In5AlAs6 [P-1] by rev-vdW-DF2 → DOS within ~0.4 eV of EF 0.502 states/eV per atom
orthorhombic lead(IV) oxide (PbO2) [Pnma] by OFR2 → DOS within ~0.4 eV of EF 0.583 states/eV per atom
tetragonal LaAl3Si [I4mm], In-on-Al substitution (5-fold site), 1 in every 15 substituted by vdW-DF-cx → DOS within ~0.4 eV of EF 0.464 states/eV per atom
Ti2MnIr2NiAl2 [P-4m2], Ag substituting for Ni, 1 in 4 by r2SCAN → DOS within ~0.4 eV of EF 0.368 states/eV per atom
tetragonal Ir4NiCuGa2 [P4/mmm], neutral Ni antisite on the Ga site (site 2 of 2), 32-atom supercell by PBEsol → DOS within ~0.4 eV of EF 0.972 states/eV per atom, spin polarisation in the vicinity of the Fermi level -5.89 %, total magnetic moment per cell 6.038 Bohr magnetons, maximum local spin moment 0.707 Bohr magnetons
hexagonal Sc3Pd2AlGa3 [P-6] by PBEsol → DOS within ~0.4 eV of EF 0.410 states/eV per atom
tetragonal Sc3PdNi2 [P4/mmm], Co-on-Ni substitution, 1 in every 8 substituted by AM05 → DOS within ~0.4 eV of EF 0.691 states/eV per atom
triclinic CaAl3Ge [P1], As-on-Ge substitution, 11.1% As doping by r2SCAN → DOS within ~0.4 eV of EF 0.389 states/eV per atom
monoclinic Ag6Zn6Sn [C2/m] by OFR2 → DOS within ~0.4 eV of EF 0.271 states/eV per atom
monoclinic Pt7Ag5 [P2/m] by r²SCAN+D3(BJ) → DOS within ~0.4 eV of EF 0.778 states/eV per atom
orthorhombic SnGe13 [Imm2], neutral Ge monovacancy (site 1 of 7), 28-atom supercell by GFN1-xTB (tight binding) → DOS within ~0.4 eV of EF 0.259 states/eV per atom
trigonal TiHf4NbC6 [P3m1], vanadium-on-Hf substitution (site 1 of 4), 1 in every 16 substituted by LDA → DOS within ~0.4 eV of EF 0.231 states/eV per atom
B2 CoGa, Ir-on-Co substitution, 1 in every 16 substituted by vdW-DF-cx → DOS within ~0.4 eV of EF 0.591 states/eV per atom, spin polarisation in the vicinity of the Fermi level 4.11 %, total magnetic moment per cell 1.125 Bohr magnetons, maximum local spin moment 0.204 Bohr magnetons
cubic Mg4Zr4PdAu3In4 [P-43m] by PBEsol (remark: doubtful: the average over energy may be far from the value at the Fermi level itself, and can even change the other way) → DOS within ~0.4 eV of EF 0.480 states/eV per atom
rhombohedral Mg5Zn [R32], neutral Mg monovacancy (next to 10 Mg and 2 Zn), 48-atom supercell by r2SCAN (remark: doubtful) → DOS within ~0.4 eV of EF 0.312 states/eV per atom
NbRu2Al [Fm-3m] by r²SCAN+rVV10 → DOS within ~0.4 eV of EF 0.072 states/eV per atom
rhombohedral Sc5N4 [R-3m], neutral Sc monovacancy (site 1 of 3), 36-atom supercell by r2SCAN → DOS within ~0.4 eV of EF 0.246 states/eV per atom
tetragonal Mn6ZnGeN2 [P4/mmm], neutral Zn antisite on the Ge site, 40-atom supercell by r²SCAN+rVV10 → DOS within ~0.4 eV of EF 0.493 states/eV per atom, spin polarisation in the vicinity of the Fermi level -52.51 %, total magnetic moment per cell 82.22 Bohr magnetons, maximum local spin moment 3.283 Bohr magnetons
tetragonal Ta3WMo4 [P4/mmm], neutral Ta antisite on the Mo site (8-fold site), 32-atom supercell by r2SCAN → DOS within ~0.4 eV of EF 0.588 states/eV per atom
Ta2NiAl3 [R-3m], Pb substituting for Al, 1 in 12 by HSE06 → DOS within ~0.4 eV of EF 0.341 states/eV per atom
tetragonal CaMgCu [P4/nmm], neutral Ca monovacancy, 48-atom supercell by r2SCAN → DOS within ~0.4 eV of EF 0.540 states/eV per atom
orthorhombic Ca2NbNi3As4 [C222], P-on-As substitution (site 3 of 3), 1 in every 12 substituted by PBEsol → DOS within ~0.4 eV of EF 0.486 states/eV per atom
Ag2Cu [P-3m1], Ni substituting for Ag (site 2 of 3), 1 in 24 by BEEF-vdW → DOS within ~0.4 eV of EF 0.304 states/eV per atom
trigonal Nb4W2Mo3 [P-3m1] by r2SCAN (remark: doubtful: the average over energy may be far from the value at the Fermi level itself, and can even change the other way) → DOS within ~0.4 eV of EF 0.558 states/eV per atom
cubic Ru4Cu3O12 [Im-3], N-on-O substitution, 1 in every 24 substituted by PBEsol → DOS within ~0.4 eV of EF 0.653 states/eV per atom
BaPtSnGe2 [I4mm] by LDA → DOS within ~0.4 eV of EF 0.368 states/eV per atom
orthorhombic SrPdAuGa2 [Cmme], Cd-on-Pd substitution, 1 in every 6 substituted by r2SCAN → DOS within ~0.4 eV of EF 0.465 states/eV per atom
rhombohedral SrRhZnIn [R3m], Ir-on-Rh substitution, 1 in every 8 substituted by HSE06 → DOS within ~0.4 eV of EF 0.447 states/eV per atom
tetragonal IrPdNi2Si2 [P4mm], neutral Pd antisite on the Si site (next to 1 Ir, 4 Ni and 4 Pd), 24-atom supercell by HSE06 → DOS within ~0.4 eV of EF 0.452 states/eV per atom
hexagonal VNi2Ga [P63/mmc], neutral N at an interstitial site, 32-atom supercell by HSE06 → DOS within ~0.4 eV of EF 0.406 states/eV per atom
TaNbSi2P2 [P4mm], S substituting for P (next to 4 Nb, 4 P and 1 Ta), 1 in 16 by r2SCAN → DOS within ~0.4 eV of EF 0.223 states/eV per atom
Sc3CuZn3Si2 [P31m], neutral Sc vacancy, 27-atom cell by PBEsol → DOS within ~0.4 eV of EF 0.379 states/eV per atom